Calculated properties

[HSE06] ScNi2SbO6 [R3]: computed Eg (direct) = 4.50 eV, computed fundamental gap including spin–orbit effects = 4.45 eV
[HSE06] Ca3BaSe4 [P6_3/mmc]: computed Eg (direct) = 3.53 eV, computed fundamental gap including spin–orbit effects = 2.63 eV
[HSE06] CrMnTlS3 [P2_1/m]: computed Eg (direct) = 1.78 eV, computed fundamental gap including spin–orbit effects = 1.42 eV
[HSE06] cryolite-type GaNa3F6: computed Eg (direct) = 8.66 eV, computed fundamental gap including spin–orbit effects = 8.59 eV
[r2SCAN+rVV10] UY3K3Se8 [R-3m]: computed Eg (direct) = 0.98 eV, computed fundamental gap including spin–orbit effects = 0.79 eV
[HSE06] RbNbO8P2 [P2_1/c]: computed Eg (direct) = 5.13 eV, computed fundamental gap including spin–orbit effects = 5.13 eV
[HSE06] olivine FeLiAsO4 [Pnma]: computed Eg (direct) = 2.81 eV
[HSE06] CrPtPbO6 [P-31c]: computed Eg (direct) = 1.42 eV, computed fundamental gap including spin–orbit effects = 1.37 eV
[HSE06] HoTl3Sb2Se6 [C2/m] (remark: 4f levels left out): computed Eg (direct) = 1.28 eV, computed fundamental gap including spin–orbit effects = 0.91 eV, computed min. direct gap (incl. SOC) = 1.13 eV
[HSE06] TcLi5N4 [Pmmn]: computed Eg (direct) = 3.34 eV, computed fundamental gap including spin–orbit effects = 3.34 eV
[HSE06] Fr2Zn2Se3 [C2/m]: computed Eg (direct) = 2.07 eV, computed fundamental gap including spin–orbit effects = 2.00 eV, computed min. direct gap (incl. SOC) = 2.00 eV
[HSE06] Na4Be(NH2)6 [Fdd2]: computed Eg (direct) = 3.67 eV, computed fundamental gap including spin–orbit effects = 3.67 eV
[HSE06] PtLi2Na2O4 [C2/m]: computed Eg (direct) = 3.20 eV, computed fundamental gap including spin–orbit effects = 3.13 eV, computed min. direct gap (incl. SOC) = 3.18 eV
[HSE06] InSbO4 [Cmmm]: computed Eg (direct) = 2.49 eV, computed fundamental gap including spin–orbit effects = 2.50 eV, computed min. direct gap (incl. SOC) = 2.50 eV
[r2SCAN+U] Cu3Ag4F10 [Immm]: computed Eg (direct) = 1.96 eV
[GW (G0W0 from r2SCAN)] Sc2YN3 [P-3m1]: computed Eg (direct) = 1.87 eV, quasi-particle pole strength at the valence band top = 0.74, Z factor at the conduction band edge = 0.78, computed fundamental gap including spin–orbit effects = 1.05 eV, computed min. direct gap (incl. SOC) = 1.86 eV
[r2SCAN] VPbNaO5 [C2/c]: computed Eg (direct) = 1.91 eV, computed fundamental gap including spin–orbit effects = 1.88 eV
[r2SCAN+rVV10] Tl2HF3 [Immm]: computed Eg (direct) = 3.55 eV, computed fundamental gap including spin–orbit effects = 3.14 eV
[HSE06] RhSc3O6 [R-3]: computed Eg (direct) = 3.85 eV, computed fundamental gap including spin–orbit effects = 3.84 eV
[HSE06] Mn2FeV3(PO4)6 [P1]: computed Eg (direct) = 1.82 eV
[HSE06] RbLaTeSe [R3m]: computed Eg (direct) = 2.91 eV, computed fundamental gap including spin–orbit effects = 2.15 eV, computed min. direct gap (incl. SOC) = 2.76 eV
[HSE06] Cu2Cs2SeS [Amm2]: computed Eg (direct) = 2.61 eV, computed fundamental gap including spin–orbit effects = 2.60 eV
[HSE06] TiRhSn [Cm]: computed Eg (direct) = 1.12 eV, computed fundamental gap including spin–orbit effects = 0.72 eV, computed min. direct gap (incl. SOC) = 1.06 eV
[HSE06] TiUBaO6 [P2_1/c]: computed Eg (direct) = 3.89 eV, computed fundamental gap including spin–orbit effects = 3.51 eV, computed min. direct gap (incl. SOC) = 3.51 eV
[HSE06] CdAsP [I2_12_12_1]: computed Eg (direct) = 1.75 eV, computed fundamental gap including spin–orbit effects = 1.15 eV
[r2SCAN+rVV10] GaC4N2H4Cl3 [C2/c]: computed Eg (direct) = 3.49 eV
[HSE06] VTlCsCl6 [C2]: computed Eg (direct) = 1.72 eV, computed fundamental gap including spin–orbit effects = 1.69 eV
[HSE06] C14H12O4 [P-1]: computed Eg (direct) = 3.44 eV, computed fundamental gap including spin–orbit effects = 3.44 eV
[HSE06] NH4HS2O7 [P2_1/c]: computed Eg (direct) = 7.60 eV, computed fundamental gap including spin–orbit effects = 7.60 eV
[r2SCAN+rVV10] UAc6S12 [R-3]: computed Eg (direct) = 0.81 eV, computed fundamental gap including spin–orbit effects = 0.65 eV
[HSE06] NpCs4S4 [I-42m]: computed Eg (direct) = 2.94 eV
[HSE06] NaGeAsO5 [C2/c]: computed Eg (direct) = 3.85 eV, computed fundamental gap including spin–orbit effects = 3.85 eV